Computed values

Mn2OCl2 [Fddd] by r2SCAN+U+rVV10 -> formation energy -1.71 eV atom⁻¹